WC run on MgY2CoC (P4/mmm), palladium-for-cobalt substitution, dopant: Pd, 25% finished: density of states N(E) averaged over approximately EF ± 0.4 eV = 0.665 states/eV per atom